Computed values

| Crystal | Space group | Functional | Shear modulus of elasticity [GPa] | Young's modulus (Y) [GPa] | Negative ratio of transverse to axial strain | Volumetric mass density [g/cm³] | B [GPa] | Universal anisotropy index A^U | expt. |
|---|---|---|---|---|---|---|---|---|---|
| hexagonal MoNiP | P-62m | DFT-r2SCAN | 101 | 267 | 0.33 | 8.47 | 256 | 0.09 | density 8.26 g/cm³ (ordered Fe2P (C22) type, measured density) |
| A15 V3Co | - | DFT-r2SCAN | 120 | 307 | 0.28 | 7.15 | 229 | 0.28 | - |
| hexagonal lanthanum heptatantalate | P-6c2 | DFT-r2SCAN | 36.2 | 102 | 0.42 | 8.40 | 201 | 36 | - |
| SrFeAgP | P4/nmm | DFT-r2SCAN | 25.8 | 67.3 | 0.31 | 5.62 | 56.7 | 2.2 | - |
| tetragonal Ti2RhPtCu2Al2 | P-4m2 | DFT-r2SCAN | 49.9 | 137 | 0.37 | 8.49 | 179 | 2.8 | - |
| Pd8Pt2Ag | C2/m | DFT-r2SCAN | 55.2 | 151 | 0.37 | 13.4 | 187 | 1.0 | - |
| hexagonal InTi4N2S | P-6m2 | DFT-r2SCAN | 108 | 264 | 0.23 | 5.74 | 162 | 0.04 | - |
| rhombohedral Y4PdAg2Al | R-3m | DFT-r2SCAN | 30.4 | 80.4 | 0.32 | 6.30 | 75.9 | 0.30 | - |
| triclinic PdC10N2H10Cl6 | P-1 | r²SCAN+rVV10 | 4.4 | 11.9 | 0.36 | 2.05 | 12.0 | 8.8 | - |
| Ca2ZnMnO5 | Cmc21 | r²SCAN+U | 56.7 | 143 | 0.26 | 4.45 | 99.5 | 0.80 | - |
| cubic La6Mg23P | Fm-3m | DFT-r2SCAN | 22.1 | 56.2 | 0.27 | 3.02 | 40.7 | 1.2 | - |
| rhombohedral V6C3N | R3 | DFT-r2SCAN | 126 | 330 | 0.30 | 5.88 | 281 | 0.01 | - |
| orthorhombic Mg2Ag3Zn3 | Pmmm | DFT-r2SCAN | 27.6 | 74.5 | 0.35 | 7.20 | 81.1 | 6.5 | - |
| trigonal BaMgZn2Si2 | P-3m1 | DFT-r2SCAN | 35.7 | 89.0 | 0.25 | 4.53 | 55.6 | 1.6 | - |
| triclinic KSb2Se4 | P-1 | r²SCAN+rVV10 | 9.5 | 24.7 | 0.30 | 4.87 | 16.9 | 7.4 | - |
| Sc3MgNi8 | R3m | DFT-r2SCAN | 66.5 | 174 | 0.31 | 6.59 | 153 | 0.36 | - |
| tetragonal La2AuIn8 | P4/mmm | DFT-r2SCAN | 26.4 | 68.9 | 0.30 | 8.04 | 58.3 | 0.12 | - |
| Sr2Pb2CuFeO6 | Pmc21 | r²SCAN+U | 32.8 | 86.1 | 0.31 | 7.13 | 76.1 | 1.3 | - |
| Cs2MoO2S2 | P21/c | r²SCAN+rVV10 | 9.3 | 23.9 | 0.28 | 3.85 | 17.6 | 0.63 | - |
| hexagonal SrPd2Pt3 | P6/mmm | DFT-r2SCAN | 70.5 | 184 | 0.31 | 13.2 | 157 | 0.07 | - |
| triclinic AuTa2F12 | P-1 | r²SCAN+rVV10 | 7.8 | 20.6 | 0.31 | 6.14 | 16.9 | 4.9 | - |
| Ba2Pd6SnB | R-3m | DFT-r2SCAN | 24.1 | 66.4 | 0.38 | 8.42 | 88.3 | 0.34 | - |
| orthorhombic Bi2Se2S | Immm | r²SCAN+rVV10 | 19.8 | 50.0 | 0.26 | 6.95 | 30.3 | 4.1 | - |
| monoclinic Y3Pt4In2 | C2/m | DFT-r2SCAN | 33.5 | 91.1 | 0.36 | 10.9 | 102 | 0.72 | - |